r2SCAN gives lanthanum magnesium nitride (LaMg<sub>2</sub>N<sub>2</sub>) [P-3m1, #164] a shear modulus of 79 GPa and a Young's modulus of 194 GPa.